First-principles data

r2SCAN+rVV10 predicts that the reaction In-O + CH3OH → In-OCH3 + H-O of one molecule with one In-O bond in In2O3 (amorphous) (at one 2.19 Å bond picked as typical, with the attacked In bonded to 6 O, and the leaving O to 4 In at angles of 97°, 98° and 99° to the bond, in the product) (remark: a learned potential made the glass; other bonds change too; the molecule splits at another bond first; the attacked bond doesn't fully break) has a distance from the attacked In to the leaving O of 2.31 Å, a distance from the attacked In to the molecule's O of 2.49 Å, a distance from the molecule's O to the transferred H of 3.67 Å and a distance from the leaving O to the transferred H of 1.01 Å.